Formula, Space group, Functional, Remark, net magnetic moment μ [μB/atom]
Ta6Cu8Be15, Fm-3m, r2SCAN, -, 0.0
rock-salt terbium monotelluride, -, r2SCAN+rVV10, 4f moments left out, 0.0
Sr3Cu2Sn7, Cmmm, r2SCAN, -, 0.0
CaSbS2F, P4/nmm, optB86b-vdW, -, 0.0
ZrTaPt6, P6_3/mmc, r2SCAN, -, 0.0
Ba3Ir(CN)3, P63/m, r2SCAN, -, 0.0
Ba2OTe, P4/nmm, HSE06+D3, -, 0.0
La2Ru3Ge5, Ibam, r2SCAN, -, 0.0
BaMg2Se3, Cmcm, r2SCAN+rVV10, -, 0.0
Cu3AsSe4, I-42m, r2SCAN, -, 0.0
ordered Mg0.8Zn0.2O, C2/m, vdW-DF3-opt2, -, 0.0
VMn2B4, Immm, r2SCAN, -, 0.7